Relaxed structures from a DFT study of these cases:
- Mo in place of one Ti atom 1.0 Å below the Si-terminated C49-TiSi2(021) surface; axes a < c < b
- Mo in place of one Ti atom 1.3 Å below the Si-terminated C49-TiSi2(021) surface; axes a < c < b
- Mo in place of one Ti atom 4.2 Å below the Si-terminated C49-TiSi2(021) surface; axes a < c < b
- Mo in place of one Ti atom 4.5 Å below the Si-terminated C49-TiSi2(021) surface; axes a < c < b

They can include metastable forms, forms that only their symmetry keeps from distorting, and reference structures, such as a clean host or a free molecule. Many lattices were held, and may come from another functional. Learned potentials proposed many of the starting structures, and made any amorphous part.

A slab (1 Mo, 48 Si and 23 Ti atoms), relaxed in rev-vdW-DF2 with the first 24 atoms held:
72
Lattice="9.3262 0 0 -3.2944 8.7249 0 0 0 25.3" pbc="T T F"
Si 5.663 0.383 5.5
Si 7.674 3.291 5.5
Si 0.358 6.2 5.5
Si 3.088 2.163 5.871
Si 5.099 5.072 5.871
Si -2.217 7.98 5.871
Ti 8.273 0.728 6.526
Ti 0.958 3.636 6.526
Ti 2.968 6.545 6.526
Ti 5.544 2.615 6.798
Ti -1.771 5.523 6.798
Ti 0.239 8.431 6.798
Si 1.403 1.179 7.454
Si 3.414 4.087 7.454
Si 5.425 6.996 7.454
Si 6.144 0.051 7.824
Si 8.154 2.959 7.824
Si 0.839 5.868 7.824
Si 4.296 1.328 8.66
Si 6.307 4.237 8.66
Si -1.009 7.145 8.66
Si 9.037 0.2 9.031
Si 1.721 3.109 9.031
Si 3.732 6.017 9.031
Ti 6.914 1.669 9.703
Ti -0.4 4.575 9.703
Ti 1.607 7.484 9.704
Ti 2.175 0.646 10.01
Ti 4.185 3.554 10.01
Ti 6.195 6.463 10.007
Si 0.052 2.115 10.631
Si 2.061 5.021 10.631
Si 4.069 7.933 10.625
Si 4.772 0.999 10.984
Si 6.789 3.907 10.987
Si -0.53 6.811 10.987
Si 2.957 2.254 11.889
Si 4.966 5.163 11.876
Si -2.35 8.072 11.876
Si 7.671 1.152 12.219
Si 0.356 4.052 12.223
Si 2.359 6.959 12.219
Ti 5.542 2.622 12.84
Ti -1.764 5.518 12.846
Ti 0.232 8.43 12.84
Ti 0.806 1.585 13.15
Ti 4.836 7.402 13.123
Ti 2.823 4.503 13.15
Si 5.974 0.168 13.755
Si 8.006 3.068 13.815
Si 0.685 5.968 13.815
Si 3.502 1.877 14.244
Si 5.507 4.808 14.232
Si -1.827 7.692 14.231
Si 8.934 0.256 15.001
Si 1.63 3.172 15.001
Si 3.643 6.094 15.002
Si 6.271 2.14 15.452
Si -1.038 5.016 15.498
Si 0.94 7.919 15.452
Ti 2.1 0.674 16.049
Ti 4.132 3.614 16.049
Ti 6.128 6.509 16.044
Mo 3.446 8.364 16.056
Ti -0.558 2.501 16.263
Ti 1.485 5.456 16.263
Si 4.714 1.039 17.006
Si 6.687 3.957 17.036
Si -0.613 6.888 17.036
Si 1.806 3.05 17.319
Si 9.027 0.086 17.352
Si 3.836 6.067 17.352

A slab (1 Mo, 48 Si and 23 Ti atoms), relaxed in rev-vdW-DF2 with the first 24 atoms held:
72
Lattice="9.3262 0 0 -3.2944 8.7249 0 0 0 25.3" pbc="T T F"
Si 5.663 0.383 5.5
Si 7.674 3.291 5.5
Si 0.358 6.2 5.5
Si 3.088 2.163 5.871
Si 5.099 5.072 5.871
Si -2.217 7.98 5.871
Ti 8.273 0.728 6.526
Ti 0.958 3.636 6.526
Ti 2.968 6.545 6.526
Ti 5.544 2.615 6.798
Ti -1.771 5.523 6.798
Ti 0.239 8.431 6.798
Si 1.403 1.179 7.454
Si 3.414 4.087 7.454
Si 5.425 6.996 7.454
Si 6.144 0.051 7.824
Si 8.154 2.959 7.824
Si 0.839 5.868 7.824
Si 4.296 1.328 8.66
Si 6.307 4.237 8.66
Si -1.009 7.145 8.66
Si 9.037 0.2 9.031
Si 1.721 3.109 9.031
Si 3.732 6.017 9.031
Ti 6.915 1.668 9.707
Ti -0.399 4.574 9.704
Ti 1.609 7.483 9.707
Ti 2.175 0.647 10.007
Ti 4.184 3.553 10.007
Ti 6.195 6.463 10.004
Si 0.046 2.117 10.636
Si 2.057 5.025 10.636
Si 4.064 7.936 10.625
Si 4.774 0.998 10.987
Si 6.789 3.907 10.988
Si -0.531 6.81 10.988
Si 2.955 2.255 11.88
Si 4.96 5.173 11.858
Si -2.36 8.074 11.858
Si 7.669 1.144 12.226
Si 0.355 4.053 12.231
Si 2.366 6.963 12.226
Ti 5.551 2.609 12.843
Ti -1.765 5.519 12.85
Ti 0.247 8.427 12.843
Ti 0.815 1.58 13.144
Ti 2.831 4.497 13.144
Ti 4.828 7.408 13.146
Si 5.977 0.166 13.826
Si 8.001 3.065 13.833
Si 0.685 5.974 13.832
Si 3.493 1.884 14.225
Si 5.474 4.789 14.179
Si -1.819 7.729 14.179
Si 8.923 0.276 14.995
Si 1.623 3.176 15.002
Si 3.621 6.097 14.995
Si 6.272 2.119 15.49
Si -1.007 4.995 15.497
Si 0.96 7.925 15.489
Mo 6.196 6.462 15.882
Ti 2.106 0.674 16.013
Ti 4.135 3.608 16.014
Ti 3.487 8.335 16.24
Ti -0.539 2.509 16.289
Ti 1.483 5.434 16.289
Si 4.674 1.067 17.04
Si 6.639 4.031 17.046
Si -0.699 6.906 17.047
Si 1.847 3.021 17.315
Si 3.979 5.95 17.317
Si 5.892 8.717 17.317

A slab (1 Mo, 48 Si and 23 Ti atoms), relaxed in rev-vdW-DF2 with the first 24 atoms held:
72
Lattice="9.3262 0 0 -3.2944 8.7249 0 0 0 25.3" pbc="T T F"
Si 5.663 0.383 5.5
Si 7.674 3.291 5.5
Si 0.358 6.2 5.5
Si 3.088 2.163 5.871
Si 5.099 5.072 5.871
Si -2.217 7.98 5.871
Ti 8.273 0.728 6.526
Ti 0.958 3.636 6.526
Ti 2.968 6.545 6.526
Ti 5.544 2.615 6.798
Ti -1.771 5.523 6.798
Ti 0.239 8.431 6.798
Si 1.403 1.179 7.454
Si 3.414 4.087 7.454
Si 5.425 6.996 7.454
Si 6.144 0.051 7.824
Si 8.154 2.959 7.824
Si 0.839 5.868 7.824
Si 4.296 1.328 8.66
Si 6.307 4.237 8.66
Si -1.009 7.145 8.66
Si 9.037 0.2 9.031
Si 1.721 3.109 9.031
Si 3.732 6.017 9.031
Ti 6.912 1.667 9.704
Ti -0.398 4.573 9.7
Ti 1.609 7.486 9.704
Ti 2.165 0.643 10.014
Ti 4.184 3.564 10.014
Ti 6.193 6.465 10.019
Si 0.047 2.114 10.626
Si 2.06 5.025 10.626
Si 4.055 7.942 10.607
Si 4.769 1.001 10.981
Si 6.791 3.909 10.982
Si -0.531 6.807 10.982
Si 2.948 2.26 11.864
Si 4.987 5.16 11.903
Si -2.338 8.054 11.903
Si 7.662 1.161 12.212
Si 0.362 4.048 12.219
Si 2.348 6.964 12.212
Ti 5.549 2.611 12.832
Ti -1.765 5.519 12.849
Ti 0.244 8.428 12.832
Ti 0.807 1.588 13.129
Ti 2.821 4.501 13.128
Mo 4.786 7.437 13.098
Si 5.968 0.173 13.809
Si 8.011 3.062 13.817
Si 0.692 5.965 13.817
Si 3.481 1.892 14.202
Si 5.57 4.736 14.258
Si -1.737 7.658 14.257
Si 8.971 0.234 14.973
Si 1.62 3.178 14.98
Si 3.678 6.066 14.973
Si 6.272 2.103 15.481
Si -1.019 5.003 15.509
Si 0.975 7.931 15.481
Ti 2.109 0.692 16
Ti 4.119 3.6 16
Ti 6.15 6.495 16.007
Ti -0.541 2.493 16.238
Ti 1.498 5.442 16.238
Ti 3.479 8.341 16.225
Si 4.68 1.063 17.049
Si 6.689 3.959 17.049
Si -0.614 6.885 17.049
Si 9.135 0.104 17.299
Si 1.836 3.029 17.302
Si 3.856 5.959 17.299

A slab (1 Mo, 48 Si and 23 Ti atoms), relaxed in rev-vdW-DF2 with the first 24 atoms held:
72
Lattice="9.3262 0 0 -3.2944 8.7249 0 0 0 25.3" pbc="T T F"
Si 5.663 0.383 5.5
Si 7.674 3.291 5.5
Si 0.358 6.2 5.5
Si 3.088 2.163 5.871
Si 5.099 5.072 5.871
Si -2.217 7.98 5.871
Ti 8.273 0.728 6.526
Ti 0.958 3.636 6.526
Ti 2.968 6.545 6.526
Ti 5.544 2.615 6.798
Ti -1.771 5.523 6.798
Ti 0.239 8.431 6.798
Si 1.403 1.179 7.454
Si 3.414 4.087 7.454
Si 5.425 6.996 7.454
Si 6.144 0.051 7.824
Si 8.154 2.959 7.824
Si 0.839 5.868 7.824
Si 4.296 1.328 8.66
Si 6.307 4.237 8.66
Si -1.009 7.145 8.66
Si 9.037 0.2 9.031
Si 1.721 3.109 9.031
Si 3.732 6.017 9.031
Ti 6.909 1.665 9.707
Ti -0.401 4.582 9.707
Ti 1.608 7.485 9.712
Ti 2.175 0.646 10.022
Ti 4.186 3.551 10.011
Ti 6.199 6.462 10.011
Si 0.038 2.123 10.626
Si 2.053 5.026 10.632
Si 4.066 7.937 10.632
Si 4.764 1.002 10.986
Si 6.79 3.902 10.99
Si -0.538 6.823 10.985
Si 2.926 2.277 11.852
Si 4.974 5.158 11.883
Si -2.381 8.091 11.852
Si 7.667 1.149 12.222
Si 0.349 4.055 12.222
Si 2.39 6.945 12.223
Ti 5.544 2.602 12.844
Ti -1.759 5.527 12.844
Mo 0.288 8.397 12.856
Ti 0.812 1.588 13.123
Ti 2.821 4.496 13.137
Ti 4.833 7.407 13.137
Si 6.01 0.156 13.827
Si 7.994 3.07 13.818
Si 0.693 5.956 13.827
Si 3.472 1.891 14.195
Si 5.517 4.783 14.221
Si -1.826 7.717 14.195
Si 8.936 0.276 14.988
Si 1.615 3.176 14.988
Si 3.651 6.073 14.992
Si 6.267 2.112 15.491
Si -1.046 5.024 15.491
Si 0.973 7.924 15.492
Ti 2.098 0.699 15.997
Ti 4.118 3.589 16
Ti 6.14 6.513 16
Ti -0.548 2.528 16.259
Ti 1.475 5.437 16.253
Ti 3.477 8.333 16.253
Si 4.666 1.068 17.033
Si 6.679 3.98 17.047
Si -0.634 6.891 17.033
Si 9.15 0.125 17.307
Si 1.832 3.029 17.307
Si 3.853 5.933 17.312
